Simulation summary

ZnHgCu₃ (C2/c)
functional: DFT (PBEsol)
remark: without LO-TO splitting
highest phonon wavenumber at q = 0 (without LO–TO splitting): 212 cm-1

K₂TeO₂F₄ (I4/m)
functional: SevenNet-l3i5 (machine-learned potential)
remark: without LO-TO splitting
highest phonon wavenumber at q = 0 (without LO–TO splitting): 791 cm-1